Task: estimate the a learned potential result for a-SiSrYON (24.2 at.% Si, 11.7 at.% Sr, 5.8 at.% Y, 37.3 at.% O and 21 at.% N).
Answer: specific mass 3.672 g/cm³, atomic density 71.05 atoms/nm³ and mean cation co-ordination number 5.178

Task: estimate the r2SCAN+rVV10 result for amorphous zinc germanium oxide (Zn<sub>0.74</sub>Ge<sub>0.26</sub>O<sub>1.26</sub>) (remark: a learned potential made the glass).
Answer: gravimetric density 5.169 g/cm³, elastic modulus (E) 84.9 GPa, mean number of nearest neighbours around a cation 4.23, average bond length 1.932 Å and formation energy per atom -1.63 eV atom⁻¹